Computed values

DFT (LDA) run on tetragonal Cs4TiSnCl12 (cesium titanium tin chloride) in #123 finished: CBM effective mass = 2.56 m_e
DFT (PBEsol) run on tetragonal lead zirconium oxide in #99, +2% biaxial strain in (001), no Poisson relaxation finished: CBM effective mass = 0.35 m_e